With RPBE on r2SCAN+rVV10 geometries, we obtain for a wurtzite Zn0.67Mg0.33O(0001) film sandwiched between Ir-terminated IrAl(001) electrodes under short-circuit conditions (8 cation planes thick, ordered alloy with zigzag chains of the rarer cation, CsCl-type IrAl strained to fit the film, abrupt single-domain model) (remark: the same calculation in r2SCAN+rVV10 missed its lab check; the electrode is strained by up to 6.2%; a band edge is near the Fermi level in r2SCAN+rVV10, so carriers may spill into the film; includes any change in the interface's bonding) a change in the electron barrier on polarization switching (pointing away from the electrode minus toward it) of -0.75 eV. With RPBE on r2SCAN+rVV10 geometries, we obtain for FE Hf0.5Zr0.5O2(111) (Pca2_1) between (111)-oriented iridium plates with no voltage across them (6 cation planes thick, ordered alloy, fcc Ir strained to fit the film, abrupt single-domain model, polarization counted from cubic fluorite, with 1/2 O added and 1/2 H added for each outermost cation at its top interface, at the top electrode) (remark: the same calculation in r2SCAN+rVV10 missed its lab check; includes any change in the interface's bonding) a change in the electron barrier on polarization switching (pointing away from the electrode minus toward it) of -0.31 eV. Calculations on a shorted capacitor of wurtzite Al0.67Sc0.33N (0001) on Pt(111) and under Hf-ended HfN(111) (8 cation planes thick, ordered alloy with zigzag chains of the rarer cation, fcc Pt and rock-salt HfN strained to fit the film, abrupt single-domain model, at the top electrode) with TASK on r2SCAN+rVV10 geometries (remark: the same calculation in r2SCAN+rVV10 missed its lab check; includes any change in the interface's bonding) yield a change in the electron barrier on polarization switching (pointing away from the electrode minus toward it) of 0.55 eV. Calculations on FE Hf0.5Zr0.5O2(111) (Pca2_1) between (111)-oriented rhodium plates with no voltage across them (6 cation planes thick, ordered alloy, fcc Rh strained to fit the film, abrupt single-domain model, polarization counted from cubic fluorite, with 1/2 F added for each outermost cation at its top interface, at the top electrode) with PBEsol on r2SCAN+rVV10 geometries (remark: the same calculation in r2SCAN+rVV10 missed its lab check; rough, as the potential in the film isn't linear; includes any change in the interface's bonding) yield a change in the electron barrier on polarization switching (pointing away from the electrode minus toward it) of -0.35 eV. Calculations on a short-circuited Mo(110)/Hf0.5Zr0.5O2(001)/Mo(110) capacitor with a polar Pca2_1 film (8 cation planes thick, ordered alloy, bcc Mo strained to fit the film, abrupt single-domain model, polarization counted from cubic fluorite, with 1 O removed for each outermost cation at its top interface, at the top electrode) with PBEsol with a finer k-mesh on r2SCAN+rVV10 geometries (remark: the same calculation in r2SCAN+rVV10 missed its lab check; includes any change in the interface's bonding) yield a change in the electron barrier on polarization switching (pointing away from the electrode minus toward it) of 0.74 eV. Calculations on a tetragonal P4mm BaTiO3(001) slab between two VN(001) contacts held at the same potential (16 cation planes thick, ending in TiO2 below and BaO above, rock-salt VN strained to fit the film, abrupt single-domain model, at the top electrode) with PBEsol on r2SCAN+rVV10 geometries (remark: the same calculation in r2SCAN+rVV10 missed its lab check; carriers spilled into the film in r2SCAN+rVV10, so barriers and fields reflect a pinned band edge, not the interface; includes any change in the interface's bonding) yield a change in the electron barrier on polarization switching (pointing away from the electrode minus toward it) of -0.35 eV. With PBEsol on r2SCAN+rVV10 geometries, we obtain for a shorted capacitor of wurtzite Al0.67Sc0.33N (0001) between Ti-ended TiN(111) electrodes (8 cation planes thick, ordered alloy with zigzag chains of the rarer cation, rock-salt TiN strained to fit the film, single domain, with 1/3 F added for each outermost cation at its top interface, at the top electrode) (remark: the same calculation in r2SCAN+rVV10 missed its lab check; the electrode is strained by up to 5.6%; an interface reacted; a band edge is near the Fermi level in r2SCAN+rVV10, so carriers may spill into the film; includes any change in the interface's bonding) a change in the electron barrier on polarization switching (pointing away from the electrode minus toward it) of -0.92 eV. With spin-polarized r2SCAN+rVV10 on geometries relaxed without spin, we obtain for a wurtzite Al0.67Sc0.33N(0001) thin-film capacitor with its top and bottom Mo(110) electrodes shorted together (8 cation planes thick, ordered alloy with zigzag chains of the rarer cation, bcc Mo strained to fit the film, single domain, with Mg in place of all the outermost cations at its top interface, at the bottom electrode) (remark: the same calculation in r2SCAN+rVV10 missed its lab check; an interface reacted; includes any change in the interface's bonding) a change in the electron barrier on polarization switching (pointing away from the electrode minus toward it) of -0.51 eV. With r2SCAN+rVV10, we obtain for an MFM capacitor at V = 0 (film: Pca21 HfO2 (001), both electrodes: TiN (111) with Ti termination) (8 cation planes thick, rock-salt TiN strained to fit the film, abrupt single-domain model, polarization counted from cubic fluorite, with 1/2 O removed and 1/2 F added for each outermost cation at its top interface, at the bottom electrode) (remark: this method missed its lab check; includes any change in the interface's bonding) a change in the electron barrier on polarization switching (pointing away from the electrode minus toward it) of -0.19 eV and an effective screening length of -0.016 Å. With RPBE on r2SCAN+rVV10 geometries, we obtain for a short-circuited Ni(111)/Hf0.5Zr0.5O2(001)/Ni(111) capacitor with a polar Pca2_1 film (8 cation planes thick, ordered alloy, fcc Ni strained to fit the film, abrupt single-domain model, polarization counted from cubic fluorite) (remark: the same calculation in r2SCAN+rVV10 missed its lab check; includes any change in the interface's bonding) a change in the electron barrier on polarization switching (pointing away from the electrode minus toward it) of -0.69 eV. With RPBE on r2SCAN+rVV10 geometries, we obtain for a short-circuited Ru(0001)/HfO2(111)/Ru(0001) capacitor with a polar Pca2_1 film (6 cation planes thick, hcp Ru strained to fit the film, abrupt single-domain model, polarization counted from cubic fluorite, with 1/2 O removed and 1/2 N added for each outermost cation at its top interface, at the top electrode) (remark: the same calculation in r2SCAN+rVV10 missed its lab check; includes any change in the interface's bonding) a change in the electron barrier on polarization switching (pointing away from the electrode minus toward it) of 0.10 eV. With TASK on r2SCAN+rVV10 geometries, we obtain for a polar o-phase (Pca21) Hf0.5Zr0.5O2 (001) layer between two grounded Si-terminated CoSi2 (001) contacts (8 cation planes thick, ordered alloy, fluorite-type CoSi2 strained to fit the film, abrupt single-domain model, polarization counted from cubic fluorite, with 1/2 O removed and 1/2 F added for each outermost cation at its top interface, at the top electrode) (remark: the same calculation in r2SCAN+rVV10 missed its lab check; the electrode is strained by up to 5.1%; includes any change in the interface's bonding) a change in the electron barrier on polarization switching (pointing away from the electrode minus toward it) of -0.77 eV.